Calculated properties

[GGA-PBEsol] Al at the Σ5 (310)[001] symmetric tilt grain boundary in fcc Rh, one solute atom per 0.91 nm² (remark: the same calculation in r2SCAN missed its lab check): segregation energy from a substitutional site in bulk Rh (negative if bound) (most stable site) = -0.21 eV
[r²SCAN] Ni at the coincidence interface of Rh(111) with Al-terminated α-Al2O3(0001), substituting for Rh 3.2 Å from the interface plane, one solute atom per 0.75 nm², matched at 3:1 surface cells, rotated by 30°, Al2O3 strained by -2.2% and -2.2% (remark: not checked against measurements; an idealized interface, with no sites tried inside the Al2O3; the cell's two interfaces act on each other across the thin layer; the host has moments that may be an artifact): segregation energy from a substitutional site in bulk Rh (negative if bound) = -0.20 eV
[r²SCAN] Si at the coincidence interface of Rh(111) with Si-terminated 3C-SiC(111), substituting on the most open Rh site, one solute atom per 0.75 nm², matched at 4:3 surface cells, rotated by 30°, SiC strained by 0.7% and 0.7% (remark: not checked against measurements; an idealized interface, with no sites tried inside the SiC): segregation energy from a substitutional site in bulk Rh (negative if bound) = 0.16 eV
[GGA-PBEsol] phosphorus at the coincidence-lattice interface of rhodium (111) with the titanium-terminated (111) face of TiN, one solute per 1.00 nm² of interface, lattice-matched at 16:13 surface cells with a 13.9° twist, mismatch strain of -0.4% and -0.4% taken up by TiN (remark: not checked against measurements; an idealized interface, with no sites tried inside the TiN): segregation energy from a substitutional site in bulk Rh (negative if bound) (most stable site) = -0.65 eV
[r²SCAN] interfacial Mn in the Rh(111)/Si3N4(0001) coincidence interface (beta polymorph of Si3N4), one solute per 1.56 nm² of interface, lattice-matched at 25:3 surface cells with a 30° twist, mismatch strain of 2% and 2% taken up by Si3N4 (remark: not checked against measurements; an idealized interface, with no sites tried inside the Si3N4): segregation energy from a substitutional site in bulk Rh (negative if bound) (most stable site) = -0.41 eV
[r²SCAN] interfacial Cl in the Rh(111)/SiO2(0001) coincidence interface (crystalline SiO2, α-quartz structure, O-terminated), substituting on the most compressed Rh site, one solute atom per 0.81 nm², matched at 13:4 surface cells, rotated by 13.9°, SiO2 strained by -1.5% and -1.5% (remark: not checked against measurements; an idealized interface, with no sites tried inside the SiO2; a lower, rearranged form isn't counted): segregation energy from a substitutional site in bulk Rh (negative if bound) = -1.44 eV
[r²SCAN] Cl at the Rh(111)/bcc Ta(110) coincidence interface, substituting on the most compressed Rh site, one solute atom per 0.75 nm², matched at 6:5 surface cells, rotated by 19.5°, Ta strained by -0.4% and -2.4% (remark: not checked against measurements; an idealized interface, with no sites tried inside the Ta): segregation energy from a substitutional site in bulk Rh (negative if bound) = -0.49 eV